Calculated properties

1. isolated neutral Ga–Sn diatomic system, energy: CM frame, scattering: classical, potential: repulsive part, state: lowest found: scalar-relativistic MP2 (remark: not checked against measurements) momentum-transfer cross section (at 100 eV) 4.45 Å², momentum-transfer cross section (at 300 eV) 2.89 Å²
2. NEt3 adsorbed on bare Mo(110), undissociated, 0.89 molecules/nm²: r2SCAN+rVV10 (remark: this method missed its lab check) adsorption energy (negative if bound) -1.36 eV